First-principles data

## monoclinic zirconia, Sc at the Zr position complexed with Al at the Zr position (ScZr–AlZr), charge -1, spin 1/2, about C1 symmetry, nucleus: Zr with 7 O at 2.06 to 2.31 Å, 4.01 Å from the atom with the most spin
HSE06 results
remark: this charge is never the stable one
e²qQ/h (⁹¹Zr): -36.7 MHz
asymmetry parameter η: 0.68
integrated spin magnetization in the atom's Voronoi volume: 0.000 electrons

## Si dangling bond with mixed Ge/O/Si backbonding near the interface of a HfO2/SiO2 stack on Si0.5Ge0.5(001) pseudomorphic to Si, 0.4 Å into the Si0.5Ge0.5 from interface 4, the lower (001) face of Si0.5Ge0.5 against SiO2, total charge 0, reaction: among the atoms of Si• + HF, a step that breaks Hf-F and forms Si-F
r2SCAN+rVV10 results
remark: one path at one site in one model; a more direct path may be much lower; the products have a lower arrangement; not checked against measurements
activation energy of the reverse reaction: 0.80 eV

## the reaction Ni(dmap)2* → Ni(dmap)* + dmap* on Ni/Si-terminated NiSi(111) precovered with 1.3 dmap per nm², 1.54 nm² cell, dmap: 1-dimethylamino-2-propoxide
harmonic transition-state theory on optB88-vdW//rev-vdW-DF2 results
remark: the same calculation in rev-vdW-DF2 missed its lab check on clean surfaces' barriers; an earlier saddle may be higher; may be too fast, as any rise to the separated fragments isn't counted
200 °C forward rate constant, log10(k/s⁻¹): 8.0
300 °C forward rate constant, log10(k/s⁻¹): 8.7
400 °C forward rate constant, log10(k/s⁻¹): 9.3
log10(sr) at 300 °C, with sr the reactive sticking coefficient without blocking by the layer: 0.0

## clean GaN(10-10) surface, S atom (in F3S; bonded to 3 F, and to N of the surface) of reacted SF6 (split into F3S (on N), F (on N) and 2 × F (on Ga)), coverage 1.01 × 10¹⁴ cm⁻²
r2SCAN ΔSCF on r2SCAN+rVV10 geometries results
remark: its lab check passed, but had no case like this; other products may be lower; less sure, as electrons probably drifted into a level that the hole pulls down
S 2p3/2 core ionization energy (relative to the vacuum level of the surface with no adsorbate, calibrated using one experimental peak): 173.06 eV

## ZrB2 (zirconium diboride) in P6/mmm, interstitial Os (Os_i)
PBEsol on r2SCAN geometries results
remark: not checked against measurements; may not be converged with the cell's size; it pushes an atom of B off its site
dissolution energy of Os, referenced to bulk Os: 9.68 eV

## cubic indium phosphide in F-43m, interstitial H complexed with a vacant In site (H_i–Va_In), charge -1, spin 1/2, about Cs symmetry, nucleus: P with 3 In at 2.51 to 2.53 Å, 4.04 Å from the atom with the most spin, mean of 2 alike
HSE06 results
remark: the isotropic part lacks core polarization
A_iso(³¹P): 56.9 MHz
³¹P anisotropic hyperfine coupling constant b (A∥ = a + 2b): 6.45 MHz

## amorphous HfO2 with 6.7 OH/nm², band of the symmetric Si-C stretch of CH3 bonded to Si (one mode per cell) at the reacting site after the step O-H* + SiMe3(NMe2) → O-SiMe3* + HNMe2, A_cell = 1.2 nm²
r2SCAN+rVV10 results
remark: one small patch, and a learned potential made the glass; the product may have lower forms
d_avg of the bonds involved in the stretching mode: 1.875 Å
axial component of the bond's Cartesian interatomic force constant: 14.3 eV/Å²

## bare bixbyite In2O3(111), F atom (bonded to 3 In of the surface) of reacted F2 (split into 2 × F (on In)), coverage 0.56 per nm²
r2SCAN+rVV10 results
remark: other products may be lower
shortest F–In bond length to the surface: 2.20 Å
length of the longest bond from fluorine to surface indium: 2.26 Å
Δz above the uppermost heavy atom of the adsorbate-free surface: -0.6 Å

## otherwise clean GaN(10-10), reaction CH3* + H* → CH4(g) (recombinative desorption) at two bonded surface atoms (In-CH3 and N-H), 1.32 nm² cell
r2SCAN+rVV10 results
remark: not checked against measurements
reaction energy including product desorption: 1.90 eV
pre-desorption reaction energy (to adsorbed products): 1.59 eV
desorption energy of the gaseous product: 0.31 eV

## near-interfacial La atom occupying one Si site in a stack of SiO2 on the polar planes of 4H-SiC, 3.0 Å into the amorphous SiO2 from interface 2, the C face, (000-1), of 4H-SiC against SiO2, at a site bonded to 1 C + 3 O, Fermi level at the VBM of 4H-SiC, against double hcp La and Si
HISS results
remark: one site in one model; includes a wider rearrangement of the stack; not converged with the cell's size; a hybrid's energy for a metal is a doubtful reference; not checked against measurements
formation energy of the +1 charge state: -0.68 eV

## F/Si(100)-(2×1) (1 ML, one F per dimer atom), O atom (in C6H15O3Si; bonded to C and Si; one of 3 alike) of reacted Si(OEt)4 (split into C6H15FO3Si (with F from the slab, with no bond to the surface) and C2H5O (on Si)), coverage 0.85 × 10¹⁴ cm⁻²
r2SCAN ΔSCF on r2SCAN+rVV10 geometries results
remark: its lab check passed, but had no case like this; other products may be lower
O 1s core ionization energy (relative to the vacuum level of the surface with no adsorbate, calibrated using one experimental peak): 537.64 eV

## layered hexagonal (held flat) ZnO with Na on 25% of the cation sites and Al on 25% of the cation sites, stress-free, one quasi-random Zn24Na12Al12O48 cell
HSE06 on r2SCAN+rVV10 geometries results
remark: this method missed its lab check
calculated band gap Eg (counting any defect levels): 2.57 eV

## Mo((CH3)3CN)2(N(CH3)2)2 adsorbed on Mo(321) precovered with 7.8 H per nm², lateral cell area: 1.67 nm²
rev-vdW-DF2 results
minimum Mo-Mo bond length between adsorbate and surface: 2.48 Å
minimum bond length from adsorbed-species nitrogen to surface molybdenum: 2.02 Å
length of the longest C-C bond within the adsorbed species: 1.55 Å
maximum Mo-N bond length within the adsorbate: 2.20 Å
maximum C-N bond length within the adsorbate: 1.51 Å

## pristine TiN(100), ordered monolayer of the thiol C11H22S (R-SH → RS* + ½ H2, R = undec-10-enyl), 4.48 molecules/nm², 2 per cell
rev-vdW-DF2 results
remark: not checked against measurements
grafting energy per molecule from the vapour onto the ungrafted surface (favourable when negative): -1.98 eV
monolayer formation energy per unit area from the uncoated surface and the gas (negative if favourable): -8.9 eV/nm²
substrate workfunction (WF) before SAM deposition: 3.19 eV

## second transition state in the aqueous cleavage of the Zr-N bond of ZrF3-NHZr(OH)3 (a cluster model of the oxidised surface of a nitride of Zr) by HF with H3O⁺, 3 further explicit waters, etchant at 1 mol/L, its parts already together, a path on which the metal first binds the new group; at this point: Zr-N breaks
B3LYP-D4/C-PCM results
Zr–N_LG distance (LG: leaving group): 3.410 Å
magnitude of the unstable-mode frequency: 74 cm^-1

## GeSe2 in the amorphous state, one HF molecule, at the migration bottleneck of one glass model, centred 2.07 Å from the nearest atom before gas insertion, tightest contact 2.05 Å from guest H to host Se
transition-state theory on r2SCAN+rVV10 results
remark: not checked against measurements; a learned potential made the glass; a lower path may be missing; uncertain by an order of magnitude or more; a real film may be far more permeable
log_10 of the 200 °C dilute-gas permeability through that cell, expressed in mol s⁻¹ m⁻¹ Pa⁻¹: -16.5
log_10 of the 400 °C dilute-gas permeability through that cell, expressed in mol s⁻¹ m⁻¹ Pa⁻¹: -15.9

## gaseous MoFCl2, name: dichlorofluoromolybdenum
binary-encounter-Bethe (BEB) theory on G0W0 levels//ωB97X-D3(BJ) results
remark: not checked against measurements
total electron-impact ionization cross section at 70 eV: 12.7 Å²
total electron-impact ionization cross section at 100 eV: 12.5 Å²
total electron-impact ionization cross section at 200 eV: 10.0 Å²
total electron-impact ionization cross section at 500 eV: 5.99 Å²
total electron-impact ionization cross section at 1000 eV: 3.65 Å²

## gas-phase abstraction pathway from WF6 + GeH3 to WF5 + GeH3F
ωB97X-D3(BJ) results
298 K reaction entropy at 1 bar: 44.4 J/(mol K)
change in zero-point energy on reaction: 3.5 kJ mol⁻¹

## amorphous HfO2 on amorphous SiO2, O atom (bonded to 3 Hf at 2.01 to 2.10 Å; 3.1 Å from the defect's centre; 2.7 Å into the amorphous HfO2 from the interface) at an O vacancy with added 2 H (charge -2; 1.1 Å into the amorphous HfO2 from the interface) in a stack
PBEsol ΔSCF on HSE06 geometries results
remark: atoms' shifts narrowly missed their lab check; one small model of the interface
O 1s binding energy shift relative to the average inside the defect-free amorphous HfO2: -0.57 eV
initial-state (IS) core-level shift ΔEIS of O 1s, with the mean binding energy inside the defect-free amorphous HfO2 taken as zero: -0.68 eV
ΔBE(O 1s), final-state component, w.r.t. avg. BE inside defect-free a-HfO2: 0.11 eV

## second transition state for cleavage of the Ge–O bond in the GeO2 cluster model Ge(OGeH3)2(OH)-OGeH3 by HF2⁻ in water, 3 further explicit waters, etchant at 1 mol/L, associative path; at this point: H transfer
ωB97M-V/SMD//B3LYP-D4 results
remark: the vibrations don't confirm a saddle
Wiberg bond order (WBO) of the germanium–oxygen bond to the leaving group: 0.49
IAO partial charge of the central Ge: 1.73 e
leaving O atom charge (IAO): -0.85 e

## the reaction BF2* → BF* + F* on Pt(111)
harmonic transition-state theory on RPBE//rev-vdW-DF2 results
200 °C forward rate constant, log10(k/s⁻¹): -3.0
300 °C forward rate constant, log10(k/s⁻¹): -0.3
400 °C forward rate constant, log10(k/s⁻¹): 1.6
lg(k_rev/s⁻¹) at 300 °C, site-normalised, unit coverages: 9.9

## hydroxylated (101) face of α-cristobalite (SiO2) bearing 4.9 Q³ silanols per nm², etch step (*O)3SiF + HCl(g) + NH3(g) → (*O)2SiClF + *OH + NH3(g) (HCl breaking the Si-O back bond, with NH3 as the proton's relay), 1.63 nm² slab model
RPBE//r2SCAN+rVV10 results
remark: not checked against measurements; a better way to the gas may need less; the product is barely a minimum
desorption energy of the gas-phase product: 0.06 eV

## amorphous In-Ga-Zn oxide (In:Ga:Zn = 3:1:2), O atom (bonded to 2 In and 1 Ga; 3.97 Å from the defect) at an O vacancy with one H 2.3 Å away (charge -1; as H on metal; the missing O was bonded to 3 In and 1 Ga; the metals nearest to the vacant site are Ga at 1.8 Å, In at 2.1 Å, In at 2.3 Å, In at 2.7 Å and Zn at 3.0 Å)
LAK on r2SCAN geometries results
remark: such values missed their lab check; a learned potential made the glass; the structure isn't a minimum in HSE06; it may ionize in a larger cell; metals trap two of the electrons, and in HSE06 such forms are almost never as stable as charge +1
nuclear quadrupole coupling constant C_Q of ¹⁷O: 4.52 MHz

## gaseous CCl3O, name: trichloromethoxy radical
binary-encounter-Bethe (BEB) theory on G0W0 levels//ωB97X-D3(BJ) results
remark: not checked against measurements
total electron-impact ionization cross section at 100 eV: 12.5 Å²
total electron-impact ionization cross section at 200 eV: 9.96 Å²
total electron-impact ionization cross section at 500 eV: 5.85 Å²
total electron-impact ionization cross section at 1000 eV: 3.54 Å²

## Ni2Si (dinickel silicide) in Pnma, Ti diffusing interstitially, c > a > b
optB86b-vdW on r2SCAN geometries results
remark: not checked against measurements; the whole cell distorts, so it may depend on the cell's size
migration energy along [010]: 1.33 eV
activation energy for migration in three dimensions: 1.79 eV
transition-state solution energy of Ti, highest saddle, vs. elemental bulk Ti: 4.00 eV

## alpha-alumina, N at the O position complexed with Ca at the Al position (NO–CaAl), minimum-energy configuration at every charge state
DD-r2SCAN results
remark: not checked against measurements
relaxation volume in charge state 0: 14.3 Å^3
biaxial strain coefficient of the formation energy, (001) plane, tensile strain positive, charge state q = 0: -383 meV/%
strain sensitivity of the defect formation energy under [100] uniaxial tensile stress, signed minimum over orientations (q = 0): -214 meV/%
maximum ∂E_form/∂ε over orientations, uniaxial tension along [100] with lateral relaxation, charge state 0: -86 meV/%

## Hf in P63/mmc, B trapped at a vacancy, vacancies in equilibrium, under 1 bar each of B2H6 and H2, if no compound forms
r2SCAN+rVV10 on rescaled r2SCAN geometries results
remark: not checked against measurements; a site further from the vacancy may bind it more
log10 of the boron solubility (atoms per host atom) at 100 °C: -19.9
log10 of the boron solubility (atoms per host atom) at 400 °C: -8.4
log10 of the boron solubility (atoms per host atom) at 800 °C: -2.9

## fragmentation of an isolated Cr(C6H6)(CO)2 molecule into Cr(CO)2⁻ and C6H6 upon electron attachment
ωB97M-V//ωB97X-D3(BJ) results
remark: not checked against measurements; a ground state's spin is unsure; spin-contaminated
thermodynamic threshold energy at 0 K: 1.27 eV

## Ta atom occupying an Zr site in amorphous ZrB2, site-averaged
PBEsol on r2SCAN geometries results
remark: not checked against measurements; a learned potential made the glass; some hops differ from the host atom's; sites were chosen for an easy hop of the host's atom
defect-pair binding energy with a neighbouring V_Zr (positive: attractive, negative: repulsive): -0.07 eV
Ea(vacancy hop) − Ea(Zr self-hop), from barrier difference minus vacancy binding: 0.88 eV

## an O vacancy near the interface of amorphous Al2O3 on monolayer MoS2, 6.2 Å into the amorphous Al2O3 from interface 1, at a site bonded to 3 Al, Fermi level at the VBM of monolayer MoS2, against O2 molecules
HSE06+D3(BJ) results
remark: one site in one model; not checked against measurements
formation energy of the +1 charge state: 4.51 eV
formation energy of the 0 charge state: 7.01 eV

## Ag substituting for Co at the coincidence interface of Si-terminated CoSi2(111) with Ta-terminated WC-type TaN(0001), one solute atom per 0.86 nm², matched at 7:12 surface cells, rotated by 10.9°, TaN strained by -2.2% and -2.2%
RPBE results
remark: the same calculation in r2SCAN missed its lab check; an idealized interface, with no sites tried inside the TaN; the conductor would break within itself first
solute-induced change in the work of separation per solute atom in the Rice-Wang model, solute on the CoSi2 side after fracture (negative = embrittling): -0.73 eV

## solid Mg(C8H20N2)(hfac)2 (C8H20N2 has SMILES CCN(CC)CCN(C)C), disordered molecular crystal modeled as ordered, space group P21/c, 4 formula units in the primitive cell
PBE0-D4//rev-vdW-DF2 results
remark: the same calculation in rev-vdW-DF2 missed its lab check on differences between like compounds
molar sublimation enthalpy Δ_subH_m(298 K): 94.0 kJ mol⁻¹